Simulation summary

- bromellite (BeO), F substitutional on O (F$_{O}$), Cs-symmetric defect, net charge -1: DFT-r2SCAN bond length F-Be (the shortest at the defect) 1.491 Å, net spin moment 0 μB